Calculations on ordered NaInSe1.5Te0.5 [C2, monoclinic] with DFT-PBEsol yield a bulk modulus of 22 GPa. With DFT-PBEsol, we obtain for LaSc3GaN5 [R3m, rhombohedral] a bulk modulus of 184 GPa. With MACE-MPA-0+D3(BJ) (machine-learned potential), we obtain for NaFeO6Cl [P312, trigonal] (remark: doubtful: it relaxed to a cell whose proportions differ from the given one's by over 8%) a bulk modulus of 60 GPa. Calculations on CsTlTiCl5Br [Imm2, orthorhombic] with SevenNet-0 (machine-learned potential) yield a bulk modulus of 8 GPa. With PET-OMAD-S (machine-learned potential), we obtain for NaCuInGaTe4 [I-4] a bulk modulus of 36 GPa. With DFT-PBEsol, we obtain for CaPbCdO2I2 [Cm] a bulk modulus of 33 GPa. Calculations on Ag3AuTeSe [R3, rhombohedral] with DFT-PBEsol yield a bulk modulus of 59 GPa. With DFT-PBEsol, we obtain for RbLaSe2 [R-3m, rhombohedral] a bulk modulus of 35 GPa. With DFT-PBEsol, we obtain for Y2SSe2 [C2/m, monoclinic] a bulk modulus of 47 GPa. With DFT-PBEsol, we obtain for CdZn3Se3Te [P3m1] a bulk modulus of 55 GPa. With SevenNet-0 (machine-learned potential), we obtain for YInSe2S [Cc, monoclinic] a bulk modulus of 51 GPa. Calculations on B3N2P [I-4m2, tetragonal] with DFT-PBEsol yield a bulk modulus of 274 GPa. Calculations on B5N4P [I-4] with PET-MAD-S 1.6+D3(BJ) (machine-learned potential) yield a bulk modulus of 291 GPa. With MACE-MPA-0 (machine-learned potential), we obtain for Au2AgCuIn2 [C2, monoclinic] a bulk modulus of 80 GPa. With BEEF-vdW, we obtain for La2AgCu [Fm-3m, cubic] a bulk modulus of 50 GPa. Calculations on In2PbCl2Br2 [C2/m, monoclinic] with rVV10 yield a bulk modulus of 21 GPa. Calculations on SrCa2F6 [P-31m, trigonal] with PET-MAD-S 1.6+D3(BJ) (machine-learned potential) yield a bulk modulus of 56 GPa. Calculations on MgSnPAs [I212121] with DFT-PBEsol yield a bulk modulus of 56 GPa. Calculations on Ta3MoGe2C2 [P3m1, trigonal] with MACE-MPA-0 (machine-learned potential) yield a bulk modulus of 212 GPa. Calculations on CaSc2SnO6 [R3, rhombohedral] with DFT-PBEsol yield a bulk modulus of 158 GPa. Calculations on Hf2TiN2 [R-3m] with PET-OMAD-S (machine-learned potential) yield a bulk modulus of 197 GPa. Calculations on Ti5Pd [Cmmm, orthorhombic] with DFT-PBEsol yield a bulk modulus of 133 GPa. Calculations on Y2CuAgSn [Amm2, orthorhombic] with hybrid DFT (HSE06) yield a bulk modulus of 72 GPa. Calculations on AgPdO2 [Pmmm] with PET-OMAD-S (machine-learned potential) yield a bulk modulus of 129 GPa.